Calculated properties

r²SCAN predicts that Ag12Te6Se (R-3) has a plasma frequency of 1.95 eV, a rms Fermi velocity of 2.74 ×10⁵ m/s, a resistivity times mean free path of 38.1 ×10⁻¹⁶ Ω m², a lowest plasma frequency of 1.52 eV, a highest plasma frequency of 2.13 eV and a resistivity times mean free path along best axis of 32.8 ×10⁻¹⁶ Ω m². r²SCAN predicts that TiPtCu (#107) has a plasma frequency of 3.78 eV, a rms Fermi velocity of 4.04 ×10⁵ m/s, a resistivity times mean free path of 15.1 ×10⁻¹⁶ Ω m², a lowest plasma frequency of 3.29 eV, a highest plasma frequency of 4.01 eV and a resistivity times mean free path along best axis of 13.7 ×10⁻¹⁶ Ω m². r²SCAN gives YScMg (#63) a plasma frequency of 2.66 eV, a rms Fermi velocity of 3.04 ×10⁵ m/s, a resistivity times mean free path of 22.8 ×10⁻¹⁶ Ω m², a lowest plasma frequency of 1.67 eV, a highest plasma frequency of 3.21 eV and a resistivity times mean free path along best axis of 16.0 ×10⁻¹⁶ Ω m². r²SCAN predicts that MnNi6As (P4/mmm) has a plasma frequency of 4.13 eV, a rms Fermi velocity of 3.69 ×10⁵ m/s, a resistivity times mean free path of 12.3 ×10⁻¹⁶ Ω m², a lowest plasma frequency of 4.04 eV, a highest plasma frequency of 4.31 eV and a resistivity times mean free path along best axis of 11.3 ×10⁻¹⁶ Ω m². r²SCAN predicts that Ti6CrSn2 (#189) has a plasma frequency of 1.71 eV, a rms Fermi velocity of 2.22 ×10⁵ m/s, a resistivity times mean free path of 39.7 ×10⁻¹⁶ Ω m², a lowest plasma frequency of 1.24 eV, a highest plasma frequency of 2.38 eV and a resistivity times mean free path along best axis of 23.5 ×10⁻¹⁶ Ω m². r²SCAN gives ScFe5Al7 (#44) a plasma frequency of 3.04 eV, a rms Fermi velocity of 3.87 ×10⁵ m/s, a resistivity times mean free path of 22.6 ×10⁻¹⁶ Ω m², a lowest plasma frequency of 2.17 eV, a highest plasma frequency of 3.87 eV and a resistivity times mean free path along best axis of 15.3 ×10⁻¹⁶ Ω m². r²SCAN+rVV10 gives Y6AuBr10 (#2) a plasma frequency of 1.59 eV, a rms Fermi velocity of 3.06 ×10⁵ m/s, a resistivity times mean free path of 61.3 ×10⁻¹⁶ Ω m², a lowest plasma frequency of 1.19 eV, a highest plasma frequency of 1.89 eV and a resistivity times mean free path along best axis of 45.6 ×10⁻¹⁶ Ω m². r²SCAN predicts that La2PdGa3Al4 (#115) has a plasma frequency of 2.74 eV, a rms Fermi velocity of 4.15 ×10⁵ m/s, a resistivity times mean free path of 30.0 ×10⁻¹⁶ Ω m², a lowest plasma frequency of 1.90 eV, a highest plasma frequency of 3.08 eV and a resistivity times mean free path along best axis of 24.6 ×10⁻¹⁶ Ω m². r²SCAN predicts that TaNbRhAu (#99) has a plasma frequency of 4.14 eV, a rms Fermi velocity of 3.97 ×10⁵ m/s, a resistivity times mean free path of 12.4 ×10⁻¹⁶ Ω m², a lowest plasma frequency of 2.89 eV, a highest plasma frequency of 4.64 eV and a resistivity times mean free path along best axis of 10.0 ×10⁻¹⁶ Ω m². r²SCAN predicts that La4Pt2Au3 (P-3m1) has a plasma frequency of 3.52 eV, a rms Fermi velocity of 4.29 ×10⁵ m/s, a resistivity times mean free path of 18.4 ×10⁻¹⁶ Ω m², a lowest plasma frequency of 2.70 eV, a highest plasma frequency of 3.86 eV and a resistivity times mean free path along best axis of 15.4 ×10⁻¹⁶ Ω m². r²SCAN predicts that Zr2PdGa3 (#194) has a plasma frequency of 3.35 eV, a rms Fermi velocity of 4.22 ×10⁵ m/s, a resistivity times mean free path of 19.3 ×10⁻¹⁶ Ω m², a lowest plasma frequency of 2.91 eV, a highest plasma frequency of 4.10 eV and a resistivity times mean free path along best axis of 12.7 ×10⁻¹⁶ Ω m². r²SCAN predicts that Pt8Sn (#139) has a plasma frequency of 5.65 eV, a rms Fermi velocity of 4.39 ×10⁵ m/s, a resistivity times mean free path of 7.64 ×10⁻¹⁶ Ω m², a lowest plasma frequency of 5.46 eV, a highest plasma frequency of 6.02 eV and a resistivity times mean free path along best axis of 7.08 ×10⁻¹⁶ Ω m².